First-principles data

gas-phase ion-pair formation e⁻ + AsH(NMe2) → AsH⁻ + NMe2⁺ + e⁻ by CCSD(T)//ωB97X-D3(BJ) (remark: not checked against measurements; a ground state's spin is unsure; the ion is taken intact, though it has a lower isomer) → thermochemical threshold energy at 0 K 10.24 eV
the gas-phase ion-pair formation e⁻ + RuO4 → RuO3⁺ + O⁻ + e⁻ by PBE0-D3(BJ)//ωB97X-D3(BJ) (remark: not checked against measurements; the double hybrid and the other functionals disagree) → thermochemical threshold energy at 0 K 13.26 eV